Calculated properties

Task: estimate the rev-vdW-DF2//r²SCAN+rVV10 result for the etch step (*NH)3SiF + H(g) → (*NH)2SiF• + *NH2 (H• breaking the Si-N back bond, from the N side; NH in place of three of the site's O neighbours) on α-cristobalite SiO₂(101) with 4.9 ≡Si-OH per nm² (one OH per surface Si bearing it) (1.63 nm² cell) (remark: r2SCAN+rVV10 missed its lab check on barriers; semilocal DFT tends to lower or remove radicals' barriers; the saddle covers only part of the step).
Answer: activation energy Ea, referenced to the adsorbed state 0.55 eV, relative energy of the transition state, with the separated reactants as zero 0.49 eV, reverse activation barrier relative to an intermediate 0.50 eV and highest overall barrier between any state and a later state on the energy profile 0.55 eV

Q: What does HSE06-D3(BJ)//r²SCAN+rVV10 with a ωB97M-V cluster correction give for the etch step (*Si)GeBr3 + HCl(g) → *SiH + GeBr3Cl(g) (HCl breaking the last Ge-Si back bond) on (111)-oriented silicon in which every top surface atom carries one H atom (1.15 nm² cell) (remark: r2SCAN+rVV10 missed its lab check on barriers)?
A: The forward barrier from the adsorbed state is 2.85 eV, the transition-state energy minus the sum of the isolated reactant energies is 2.61 eV, the activation energy of the reverse reaction starting from the adsorbed products is 2.55 eV and the overall energy barrier (largest increase from any state to a subsequent one, including desorption) is 2.85 eV.

Task: estimate the optB88-vdW//r²SCAN+rVV10 result for the reaction NH2* + CF3C2H4SH → C3H4F3S* + NH3 on amorphous Si₃N₄, surface groups: 4.3 NH₂/nm² + 4.3 NH/nm² (1.16 nm² cell) (remark: r2SCAN+rVV10 missed its lab check on barriers; its edge-sharing tetrahedra may be unusually reactive; one patch of a glass that a learned potential made; the slab has a lower form).
Answer: activation energy Ea referenced to the adsorbed state 0.91 eV and transition-state level, with the zero of energy at the separated reactants 0.03 eV

Task: estimate the rev-vdW-DF2//r²SCAN+rVV10 result for the reaction Ge-H* + BuSH → Ge-SBu* + H2 (BuSH = butanethiol) on 2×1 reconstruction of the Si₀.₅Ge₀.₅ (100) surface terminated with one hydrogen per dimerized atom (1.22 nm² cell) (remark: r2SCAN+rVV10 missed its lab check on barriers; one random arrangement of the alloy).
Answer: activation energy Ea referenced to the adsorbed state 1.43 eV and transition-state level, with the zero of energy at the separated reactants 1.05 eV

Task: estimate the ωB97M-V//r²SCAN+rVV10 result for the reaction O-H* + Si2Cl6 → O-Si(SiCl3)Cl2* + HCl (first ligand exchange; SiCl3 = trichlorosilyl) on hydroxylated HfO₂ (monoclinic) (1̄11), 2.3 terminal + 2.3 bridging OH/nm^2 (1.31 nm² cell) (remark: r2SCAN+rVV10 missed its lab check on barriers; a higher saddle may lie on the way; the saddle may be that of another motion).
Answer: Ea from an intermediate 0.85 eV, ΔE‡ measured from the infinitely separated reactants -1.38 eV, Ea,rev (from an intermediate) 1.60 eV and overall energy barrier including desorption (largest rise from any state to a later one) 1.35 eV

Q: What does r²SCAN+rVV10 give for the reaction H2O(g) → OH* + H* (dissociative adsorption) at the two atoms of one dimer (bare Ge and bare Ge) on clean Ge(001)-(2×1) surface (2.56 nm² cell) (remark: this method missed its lab check on barriers)?
A: The Ea (relative to the adsorbed state) is 0.79 eV, the ΔE‡ measured from the infinitely separated reactants is 0.14 eV and the Ea,rev is 1.41 eV.

Task: estimate the rev-vdW-DF2//r²SCAN+rVV10 result for the reaction MoO2(acac)2 → MoO2(acac)* + acac* (MoO2(acac)2 = bis(acetylacetonato)dioxomolybdenum) on W(110) (clean surface) (1.48 nm² cell) (remark: r2SCAN+rVV10 missed its lab check on barriers; a higher saddle may lie on the way; other bonds change too; the adsorbed molecule has a nearly broken bond).
Answer: activation energy Ea referenced to the adsorbed state 0.56 eV